Calculated properties

P-doped 4H-SiC (P6₃mc, 1.56% of Si sites substituted, 7.6×10²⁰ cm⁻³), ordered array of neutral impurities on quasi-cubic (k) sites, 4 nearest-neighbor C, pure host's r2SCAN lattice, local symmetry 3m, spin-orbit coupling neglected by r2SCAN (remark: not checked against measurements; another form is close in energy, and other methods may prefer it) → band velocity at EF normalised to the undoped value after correction for band folding by the dopant array 0.95, unfolded spectral weight at the Fermi level 97 %, proportion of the band's wavefunction weight on P sites at E = EF 4.4 %, Fermi-surface band character from the original atom on the dopant site, before substitution 0.9 %
model native oxide of Cu: Cu2O(100), bridging OH coverage 5.6 per nm², reaction O-H* + CoCp2 → O-Co(C5H5)* + CpH (CoCp2 = bis(cyclopentadienyl)cobalt), 1.43 nm² of surface per supercell by HSE06-D3(BJ)//r2SCAN+rVV10 (remark: not checked against measurements) → reaction energy from the separated reactants to the adsorbed products 0.16 eV
pristine Mo(110), reaction Mo(CO)6 → Mo(CO)5* + CO* at a full inhibitor layer of (dimethylamino)trimethylsilane (bound by SiMe3(NMe2) → SiC5H14N* + ½ H2; 2.0 per nm²), less one molecule per cell,, in-plane cell area 1.54 nm², pressure of the gas 10 Pa by transition-state theory on rev-vdW-DF2//r2SCAN+rVV10 (remark: not checked against measurements; from a constrained structure, not a true saddle; with estimated vibrations) → log10(k_rev/s⁻¹) at 250 °C 10.8, base-10 logarithm of the per-site forward rate in s⁻¹ at 250 °C, assuming no reverse reaction 4.2
polar o-Hf0.5Zr0.5O2 with 3.12% of the cations replaced by Te, unstressed, a single quasi-random Zr16Hf15TeO64 supercell, uniform P reversal in which polar and spacer layers trade places by r2SCAN+rVV10 → mean distance moved by the anions relative to the cations 0.567 Å, Z* of an anion averaged over its travel -1.92 e
SOCl2 on Si(100)-(2×1) bearing an OH–H pair on every dimer in the same-side (non-alternating) arrangement along the row, coverage 0.85 per nm², reacted: split into SCl2 (unbound) and O (on Si), 1 S-O bond opened by HSE06-D3//r2SCAN+rVV10 (remark: not checked against measurements; other products may be lower) → reactive adsorption energy relative to the gas-phase molecule (negative = exothermic) -2.84 eV
amorphous In-Ga-Zn-O (In:Ga:Zn = 2:1:2), In atom (neighbours O at 2.08, 2.13, 2.15, 2.18, 2.21 and 2.44 Å; nearest metal Zn at 3.09 Å; 4.77 Å from the defect) at an O vacancy (charge +1; the missing O was bonded to 3 In; nearest metals In at 2.1 Å, In at 2.2 Å, In at 2.6 Å, In at 3.3 Å and Zn at 3.5 Å) by HSE06 on r2SCAN geometries (remark: a learned potential made the glass; this form is never the stable one in HSE06) → s-orbital spin population in the atom's PAW sphere 0.002 electrons, p-electron spin moment of the atom within its PAW sphere 0.001 electrons, d-orbital spin population in the atom's PAW sphere 0.000 electrons
h-BN (P63/mmc), vanadium (V, which isn't a vacancy) on B's site by r2SCAN+rVV10 → nearest-neighbor V-N distance (charge state -1) 1.94 Å, vanadium displacement from the lattice site in the -1 charge state 1.24 Å
metathesis reaction TiCl4 + SiH2I2 → TiCl3I + SiH2ClI in the gas phase by r2SCAN-D4//ωB97X-D3(BJ) (remark: not checked against measurements) → ΔH‡ (298 K, singlet path, vs. separated reactants) 97.5 kJ/mol
the reaction SiN(CH3)2* + H* → HN(CH3)2* + Si* on Co/Si-terminated CoSi(100) by r2SCAN+rVV10//rev-vdW-DF2 (remark: not checked against measurements; the slab's lower magnetic state isn't used) → reaction energy E_rxn, non-interacting separate adsorbates -0.38 eV
gas-phase reaction Ge(acac)2 → Ge(acac) + acac, acac: acetylacetonato by PBE0-D3(BJ) → smallest Ge-O interatomic distance to the leaving ligand in the reactant 1.951 Å, longest Ge-O(leaving ligand) distance in the reactant geometry 2.171 Å, total Wiberg-Mayer bond order to the leaving ligand 0.91, atoms-in-molecules (AIM) charge on the leaving ligand in the reactant -0.70 e, ΔE_elec for dissociation into unrelaxed fragments 414 kJ/mol
Ga2O3 in the amorphous phase, O atom (bonded to 3 Ga at 1.81 to 1.96 Å), non-defective cell, melt-quench realization 1 by LAK on r2SCAN geometries (remark: such values missed their lab check; a learned potential made the glass) → ¹⁷O C_Q 5.64 MHz
alpha-Al2O3 (R-3c), Mg on Al's site, charge -1, atom: O with 3 Al at 1.81 to 1.92 Å and 1 Mg at 1.95 Å, 1.9 Å from the defect by HSE06 ΔSCF on r2SCAN geometries (remark: such values missed their lab check) → O 1s BE shift vs. pristine crystal -0.87 eV